First-principles data

According to r2SCAN, RbKTl2O2 (space group Cm) has an rms vibrational amplitude of rubidium along a single axis at T = 0 K of 0.051 Å, an rms vibrational amplitude of potassium along a single axis at T = 0 K of 0.063 Å, an rms vibrational amplitude of thallium along a single axis at T = 0 K of 0.039 Å and an rms vibrational amplitude of oxygen along a single axis at T = 0 K of 0.067 Å.
According to HSE06, cubic spinel CoFe2O4 has a clamped-ion dielectric permittivity ε(∞) of 5.11, a n of 2.26, an optical anisotropy Δn of 0.000, a reflectance in the transparent region below the gap of 0.149 and an electronic contribution to the polarizability of 10.4 Å³ per formula unit. As measured, it has a refractive index of 2.48 (at 589 nm).
According to r2SCAN and r2SCAN+rVV10, BiS2 (space group C2/m) has a highest polar LO phonon frequency of 299 cm^-1.
At the r2SCAN+rVV10 and r2SCAN level, ZnIn4P4S (space group R3m) (remark: signs depend on the cell's orientation) shows a piezoelectric polarisation per unit strain, e15 of -0.01 C/m2, a piezoelectric polarisation per unit strain, e22 of 0.02 C/m2, a piezoelectric polarisation per unit strain, e31 of 0.02 C/m2 and a piezoelectric polarisation per unit strain, e33 of 0.09 C/m2.
According to r2SCAN, CuPt-ordered Ga2AsP has an rms displacement of Ga along c at 298 K of 0.087 Å, a 298 K rms displacement ⟨u_⊥c²⟩^(1/2) of gallium atoms of 0.087 Å, an rms displacement of As along c at 298 K of 0.080 Å, a 298 K rms displacement ⟨u_⊥c²⟩^(1/2) of arsenic atoms of 0.082 Å, an rms displacement of P along c at 298 K of 0.081 Å and a 298 K rms displacement ⟨u_⊥c²⟩^(1/2) of phosphorus atoms of 0.080 Å.
According to r2SCAN, AgHgF4 (space group I4/mcm) (at 300 K) has a frequency at 50% cumulative lattice thermal conductivity for 100 nm grains of 49 cm^-1 and a frequency at 90% cumulative lattice thermal conductivity for 100 nm grains of 233 cm^-1.
At the r2SCAN level, Sm2MoO6 (space group C2/c) (at 300 K) shows a frequency at 50% cumulative lattice thermal conductivity for 100 nm grains of 59 cm^-1 and a frequency at 90% cumulative lattice thermal conductivity for 100 nm grains of 232 cm^-1.
According to r2SCAN, NaHgF3 (space group P213) has a mean on-site force constant Φii of Na of 61 N/m, a mean on-site force constant Φii of Hg of 150 N/m and a mean on-site force constant Φii of F of 68 N/m.
According to r2SCAN with spin–orbit coupling, CB electrons in SbB2O4F (space group P32) has a 900 K Seebeck coefficient when doped to 1e+18 carriers per cubic centimeter of -780 μV/K, a 900 K Seebeck coefficient when doped to 1e+19 carriers per cubic centimeter of -581 μV/K, a 900 K Seebeck coefficient when doped to 1e+20 carriers per cubic centimeter of -383 μV/K and a 900 K Seebeck coefficient when doped to 1e+21 carriers per cubic centimeter of -186 μV/K.
At the r2SCAN+rVV10 level, Nb3SBr7 (space group P3m1) shows an rms vibrational amplitude of niobium along a single axis at T = 298 K of 0.088 Å, an rms vibrational amplitude of sulfur along a single axis at T = 298 K of 0.095 Å and an rms vibrational amplitude of bromine along a single axis at T = 298 K of 0.106 Å.
At the r2SCAN level, BaHf2O5 (space group C2/m) shows a heat capacity per unit mass at constant volume and 298 K of 0.279 J/(g K).
At the r2SCAN with spin–orbit coupling level, electrons in Sr3GeS4 (space group Pmn21) shows a (S²σ/τ)_max at T = 600 K subject to abs(S) ≥ 100 μV/K of 21 ×10¹⁰ W/(m K² s).
At the HSE06 with spin–orbit coupling level, CB electrons in C10H8AgClN2 (space group C2/c) (remark: The electrons are so heavy that they may hop rather than move in bands, which the calculation assumes) shows a peak thermoelectric power factor per relaxation time at room temperature of 5.8 ×10¹⁰ W/(m K² s), a peak thermoelectric power factor per relaxation time at 600 K of 6.0 ×10¹⁰ W/(m K² s) and a peak thermoelectric power factor per relaxation time at 900 K of 5.3 ×10¹⁰ W/(m K² s).
According to r2SCAN+rVV10, cubic SrCl2 has a heat capacity per unit mass at constant volume and 298 K of 0.453 J/(g K).
According to r2SCAN, Al2SiO4F2 (space group Pnma) (at a temperature of 300 K) has a cubic-to-harmonic force ratio in percent at classical thermal displacements of 12, a percentage share of four-phonon interactions in the scattering of heat-conducting phonons of 3 and a coherences' conductivity κC as a percentage of total lattice thermal conductivity of 3.
According to r2SCAN+U, MgMnB2O5 (space group P-1) (at a temperature of 300 K) has a lattice thermal conductivity along the a axis within a single 100 nm grain of 4.9 W/m-K, a κL ∥ b (within one 100 nm grain) of 3.8 W/m-K and an intragrain lattice thermal conductivity along c for a grain size of 100 nm of 3.1 W/m-K.
According to r2SCAN, SmCoGe2 (space group Cmcm) has a mean vibrational wavenumber of the Sm sublattice of 103 cm^-1, a mean vibrational wavenumber of the Co sublattice of 206 cm^-1 and a mean vibrational wavenumber of the Ge sublattice of 165 cm^-1.
At the r2SCAN level, D022 TaAl3 shows a superconducting critical temperature Tc at μ* = 0.10 of 0.00 K and a superconducting critical temperature Tc at μ* = 0.16 of 0.00 K.
According to r2SCAN+rVV10, TlCl2 (space group I41/a) has a mean atomic volume of 31 Å³ per atom.
At the r2SCAN+U level, CoSnF6 (space group R-3) shows a mean on-site force constant Φii of Co of 204 N/m, a mean on-site force constant Φii of Sn of 559 N/m and a mean on-site force constant Φii of F of 138 N/m.
At the r2SCAN+rVV10 level, Bi2OSe2 (space group P4/nmm) shows a mean vibrational wavenumber of the Bi sublattice of 81 cm^-1, a mean vibrational wavenumber of the O sublattice of 330 cm^-1 and a mean vibrational wavenumber of the Se sublattice of 118 cm^-1.
According to r2SCAN, SrScSi4N7 (space group P63mc) (remark: signs depend on the cell's orientation) has a second-order non-linear optical coefficient d33 of -4.18 pm/V and a second-order non-linear optical coefficient d31 of 2.31 pm/V.
According to HSE06 with spin–orbit coupling, CB electrons in AuAlTe2 (space group Pccm) has a 600 K Seebeck coefficient when doped to 1e+18 carriers per cubic centimeter of -445 μV/K, a 600 K Seebeck coefficient when doped to 1e+19 carriers per cubic centimeter of -252 μV/K and a 600 K Seebeck coefficient when doped to 1e+20 carriers per cubic centimeter of -98 μV/K.
According to HSE06 with spin–orbit coupling, positive charge carriers (holes) in SrPO3F (space group P21/c) (remark: The holes are so heavy that they may hop rather than move in bands, which the calculation assumes) has a 300 K Seebeck coefficient when doped to 1e+18 carriers per cubic centimeter of 765 μV/K, a 300 K Seebeck coefficient when doped to 1e+19 carriers per cubic centimeter of 567 μV/K, a 300 K Seebeck coefficient when doped to 1e+20 carriers per cubic centimeter of 369 μV/K and a 300 K Seebeck coefficient when doped to 1e+21 carriers per cubic centimeter of 175 μV/K.